PBEsol ΔSCF on HSE06 geometries gives an N atom (bonded to 4 Ga at 1.90 to 2.00 Å; 2.5 Å from the defect's centre; 1.6 Å into the GaN from the interface at the Ga face (0001) of GaN) at interstitial H (charge -1; 0.1 Å into the amorphous Al2O3 from the interface at the Ga face (0001) of GaN) in a stack of Al2O3 on GaN(0001) (remark: atoms' shifts narrowly missed their lab check; one small model of the interface; the glass has partly ordered) a ΔEB(N 1s) relative to the same atom in the defect-free system of -0.90 eV, a contribution of initial-state effects to the nitrogen 1s XPS shift compared with the same atom without the defect of -0.90 eV and a ΔEB^final(N 1s), screening term only, vs. the same atom without the defect of 0.00 eV.
HSE06 ΔSCF predicts that an N atom (bonded to 4 Ga at 1.94 to 1.96 Å; 3.2 Å from the defect's centre; 4.2 Å into the GaN from the interface at the Ga face (0001) of GaN) at an N vacancy (charge 0; spin moment 1 μB; 4.2 Å into the GaN from the interface at the Ga face (0001) of GaN) in a stack of epitaxial Al0.25Ga0.75N on GaN(0001) with no misfit strain relaxation (remark: atoms' shifts narrowly missed their lab check; one small model of the interface; the alloy is an ordered stand-in; the mean of any spin-split line) has a N 1s core-level shift relative to the mean binding energy inside defect-free GaN of -0.11 eV.
PBEsol ΔSCF on r2SCAN+rVV10 geometries predicts that an N atom (bonded to 2 C and Hf) of intact adsorbed Hf(NMe2)4 on AlN(10-10) with one NH2 on each surface Al atom and one H on each surface N atom (θ = 1.08 nm⁻²) (remark: not checked against measurements) has a N 1s XPS peak shift in binding energy, with N bonded to 2 C and one Hf in vapor-phase Hf(NMe2)4 set to zero of -1.75 eV.
r2SCAN ΔSCF on r2SCAN+rVV10 geometries predicts that an N atom (in C4H12N2Zr; bonded to 2 C and Zr) of the adsorbed product of the step O-H* + O-Zr(NMe2)3* → (O)2Zr(NMe2)2* + HNMe2 (earlier: Zr(NMe2)4 binds at O-H and loses NMe2 as HNMe2) on hydroxylated monoclinic HfO2(-111) surface (2.3 terminal OH/nm², 2.3 bridging OH/nm²) (θ = 0.76 nm⁻²) (remark: not checked against measurements; the product may have lower forms) has a N 1s CLS (reference: N coordinated to 2 C and 1 Zr in a free Zr(NMe2)4 molecule) of -0.24 eV, an initial-state N 1s binding-energy shift vs. N bound to 2 C and Zr in Zr(NMe2)4(g) of 0.66 eV and a core-hole screening contribution to the nitrogen 1s shift relative to N bonded to 2 C and Zr in gaseous Zr(NMe2)4 of -0.90 eV.
HSE06 ΔSCF on r2SCAN+rVV10 geometries gives an N atom (in C9H17N2O3Ti; bonded to 2 C and Ti; one of 2 alike) of the adsorbed product of the step O-Ti(C5H5)(NMe2)2* + O3 → O-Ti(NMe2)2(C5H5O3)* (earlier: TiCp(NMe2)3 binds at O-H and loses NMe2 as HNMe2) on α-cristobalite SiO2(101) surface with 4.9 single silanol groups per nm² (θ = 0.61 nm⁻²) (remark: not checked against measurements; the product may have lower forms) a core-level N 1s binding-energy shift (relative to N bonded to 2 C and Ti in gaseous TiCp(NMe2)3) of 1.02 eV.
r2SCAN ΔSCF on r2SCAN+rVV10 geometries gives an N atom (bonded to N and O, and to Co of the surface) of intact adsorbed N2O on pristine cobalt (0001) substrate (θ = 1.19 nm⁻²) (remark: not checked against measurements; at best metastable, as a reacted form is lower) a core-level N 1s binding-energy shift (relative to N bonded to N and O in gaseous N2O, after adding the adsorbate-free surface's work function) of -8.41 eV, an initial-state part of the N 1s shift (relative to N bonded to N and O in gaseous N2O, after adding the adsorbate-free surface's work function) of -2.84 eV and a final-state (screening) part of the N 1s shift (relative to N bonded to N and O in gaseous N2O, after adding the adsorbate-free surface's work function) of -5.57 eV.
HSE06 ΔSCF gives an N atom (bonded to 4 Ga at 1.93 to 1.98 Å; 3.1 Å from the defect's centre; 6.0 Å into the GaN from the interface at the N face (000-1) of GaN) at an N vacancy (charge +1; 6.0 Å into the GaN from the interface at the N face (000-1) of GaN) in a stack of Si3N4/GaN (polar faces) (remark: atoms' shifts narrowly missed their lab check; one small model of the interface) a ΔEB(N 1s) relative to the same atom in the defect-free system of 0.44 eV.
r2SCAN ΔSCF on r2SCAN+rVV10 geometries gives an N atom (in C12H29N3Ta; bonded to C and Ta) of the adsorbed product of the step O-H* + Ta(NtBu)(NEt2)3 → O-Ta(NtBu)(NEt2)2* + HNEt2 on amorphous Ta2O5 with 4.7 OH groups/nm² (θ = 0.79 nm⁻²) (remark: not checked against measurements; one small patch, and a learned potential made the glass; the surface is metastable, as it has a lower form; the product may have lower forms) a core-level N 1s binding-energy shift (relative to N bonded to C and Ta in gaseous Ta(NtBu)(NEt2)3) of -1.13 eV, an initial-state part of the N 1s shift (relative to N bonded to C and Ta in gaseous Ta(NtBu)(NEt2)3) of -0.29 eV and a final-state (screening) part of the N 1s shift (relative to N bonded to C and Ta in gaseous Ta(NtBu)(NEt2)3) of -0.84 eV.
PBEsol ΔSCF on r2SCAN+rVV10 geometries gives an N atom (in C6H18HfN3; bonded to 2 C, and to Ge of the surface) of the adsorbed product of the step Hf(NMe2)3* → Hf(NMe2)2* + NMe2* (earlier: Hf(NMe2)4 dissociates at its bond to NMe2) on clean Ge(100)-p(2×2) with buckled dimers (θ = 0.78 nm⁻²) (remark: not checked against measurements; the product may have lower forms) a N 1s XPS peak shift in binding energy, with N bonded to 2 C and one Hf in vapor-phase Hf(NMe2)4 set to zero of 0.08 eV.
PBEsol ΔSCF on r2SCAN+rVV10 geometries gives an N atom (in C8H21N2Si; bonded to 2 C and Si, and to Cu of the surface) of reacted SiH2(NEt2)2 (split into C8H21N2Si (on Cu and O) and H (on Cu)) on clean Cu2O(111) (θ = 0.81 nm⁻²) (remark: not checked against measurements; another termination may be more stable; the surface is metastable, as it has a lower form; includes a rearrangement of the slab; other products may be lower) a core-level N 1s binding-energy shift relative to N bonded to 2 C and Si in gaseous SiH2(NEt2)2 of 1.23 eV.
PBEsol ΔSCF on HSE06 geometries gives an added N atom (bonded to 3 Si at 1.83 to 1.87 Å; 0.8 Å into the Si from the interface) at a Si dangling bond (backed by three Si, a centre of the Pb family) with N in place of the Si (charge 0; 0.8 Å into the Si from the interface) in a stack of Si(001) with an overlayer of Si4O5N2 (remark: atoms' shifts narrowly missed their lab check; one small model of the interface; includes this model's interface dipole) a N 1s core-level shift with respect to the mean binding energy in the interior of a-Si4O5N2 without the defect of -0.33 eV, a N 1s ΔBE (initial-state part, ref. mean BE inside a-Si4O5N2 without the defect) of 1.13 eV and a screening contribution to the N 1s binding-energy shift with respect to the average inside the a-Si4O5N2 without the defect of -1.46 eV.
PBEsol ΔSCF on r2SCAN+rVV10 geometries predicts that an N atom (in C9H17HfN2; bonded to 2 C and Hf, and to Si of the surface) of the adsorbed product of the step HfCp(NMe2)3 → Hf(C5H5)(NMe2)2* + NMe2* on clean Si(100)-p(2×2) with buckled dimers (θ = 0.85 nm⁻²) (remark: not checked against measurements; the product may have lower forms) has a core-level shift of N 1s, referenced to N bonded to 2 C and Hf in isolated HfCp(NMe2)3, mean of 3 such atoms of 1.43 eV.